According to an independent-particle absorption spectrum (r2SCAN, shifted to HSE06's gap), calcite-type aluminum orthoborate (gap: HSE06, wavelength: 193, thickness: 500) has a theoretical optical absorption edge minus bandgap of 0.59 eV, a real part of the complex refractive index at 193 nm of 1.85 and a Δn(193 nm) of 0.091.

According to an independent-particle absorption spectrum (r2SCAN, shifted to G0W0's gap), byströmite (magnesium antimonate) (gap: G0W0, wavelength: 589, thickness: 500) has a theoretical optical absorption edge minus bandgap of 0.76 eV, a real part of the complex refractive index at 589 nm of 1.88 and a Δn(589 nm) of 0.079. Experiment gives MgSb2O6 (P42/mnm) a refractive index of 1.885 (bystromite, at 589 nm).

At the r2SCAN level, Mg7Zn16GeS24 (Pm) (gap: own, wavelength: 589, thickness: 500) shows a theoretical optical absorption edge minus bandgap of 0.47 eV, a theoretical EP at the smallest direct gap of 0.00 eV, a real part of the complex refractive index at 589 nm of 2.33 and a Δn(589 nm) of 0.012.

At the an independent-particle absorption spectrum (r2SCAN, shifted to HSE06's gap) level, orthorhombic copper cadmium germanium sulfide (gap: HSE06, wavelength: 589, thickness: 500) shows a theoretical optical absorption edge minus bandgap of 0.11 eV, a real part of the complex refractive index at 589 nm of 2.84 and a Δn(589 nm) of 0.193.

At the an independent-particle absorption spectrum (r2SCAN, shifted to HSE06's gap) level, tetragonal gallium molybdenum oxide Ga2MoO6 (P42/mnm, No. 136) (gap: HSE06, wavelength: 589, thickness: 500) shows a theoretical optical absorption edge minus bandgap of 0.87 eV, a real part of the complex refractive index at 589 nm of 2.55 and a Δn(589 nm) of 0.150.

According to an independent-particle absorption spectrum (r2SCAN, shifted to HSE06's gap), hafnon (hafnium silicate) (gap: HSE06, wavelength: 193, thickness: 500) has a theoretical optical absorption edge minus bandgap of 0.39 eV, a real part of the complex refractive index at 193 nm of 2.16 and a Δn(193 nm) of 0.052.

According to an independent-particle absorption spectrum (r2SCAN, shifted to HSE06's gap), monoclinic Ca4NCl5 (C2/m, No. 12) (gap: HSE06, wavelength: 589, thickness: 500) has a theoretical optical absorption edge minus bandgap of 0.06 eV, a real part of the complex refractive index at 589 nm of 1.86 and a Δn(589 nm) of 0.027.

According to an independent-particle absorption spectrum (r2SCAN+U, shifted to HSE06's gap), monoclinic strontium iron tungstate (P21/c, No. 14) (gap: HSE06, wavelength: 589, thickness: 500) has a theoretical optical absorption edge minus bandgap of 0.14 eV, a real part of the complex refractive index at 589 nm of 2.43 and a Δn(589 nm) of 0.239.